DFT (r2SCAN) run on Au4Ga2Sn5 (C2/m) finished: E_form = -0.1 eV per atom